DFT results

PBE0-D3(BJ) run on gas-phase reaction GaMe2Cl → GaMeCl + Me finished: Ga-C bond length to the leaving ligand in the reactant = 1.942 Å, Σ(Wiberg-Mayer bond orders) to the leaving ligand = 0.88, relaxed bond stiffness (inverse compliance) of the bond being cleaved = 244 N/m, q_Bader(leaving ligand) in the reactant = -0.37 e, electronic dissociation energy to frozen fragments = 353 kJ mol⁻¹
r²SCAN on r²SCAN+rVV10 geometries run on amorphous InGaZnO4 network, reaction Ga-O + H2 → Ga-H + H-O of one molecule with one Ga-O bond, at one 1.86 Å bond picked as typical, with the attacked Ga bonded to 4 O, and the leaving O to 2 Ga, 1 Zn and 1 In at angles of 83°, 98° and 116° to the bond (remark: barely checked against measurements; a learned potential made the glass; other bonds change too; probably about 0.2 eV too low, to judge by coupled cluster on molecules; the search is unsure in glasses with a metal; reducing the cations instead may be far more favourable; the attacked bond doesn't fully break) finished: transition-state energy relative to the gas-phase molecule and pristine glass = 2.22 eV, activation energy E_a from the lowest-energy pre-reaction state at the bond = 1.18 eV
rev-vdW-DF2//r²SCAN+rVV10 run on amorphous Ta2O5 with 4.7 OH per nm², reaction [C2H3O2]* + MoO2Cl2 → Cl* + [C2H3O2]MoO2Cl* at a full inhibitor layer of acetic acid (bound by AcOH + OH* → C2H3O2* + H2O; 3.9 per nm²), 1.27 nm² cell (remark: not checked against measurements; in the adsorbed product the ligand only bridges to the surface; one patch of a glass that a learned potential made; the reference layer relaxed to a lower form; the slab has a lower form) finished: reaction energy from the separated reactants to the adsorbed products = -0.50 eV
transition-state theory on ωB97M-V//r²SCAN+rVV10 run on amorphous TiO2 with 4.1 OH per nm², MoOCl4 adsorbed, 1.46 nm² cell (remark: not checked against measurements; one patch of a glass that a learned potential made) finished: activation energy of non-dissociative desorption at 250 °C (Arrhenius) = 1.16 eV, log10(k_des/s⁻¹) for molecular desorption at 150 °C = 4.0, log10(k_des/s⁻¹) for molecular desorption at 250 °C = 6.7, log10(k_des/s⁻¹) for molecular desorption at 350 °C = 8.5, log10(k_des/s⁻¹) for molecular desorption at 450 °C = 9.7